First-principles data

With r2SCAN, we obtain for the (011) surface of Hf3Ni7 (P-1) (no spin) a WF of 3.23 eV.
With r2SCAN, we obtain for BaCd2(PO4)2 (R-3) a rigidity modulus of 35 GPa and a modulus of elasticity of 90 GPa.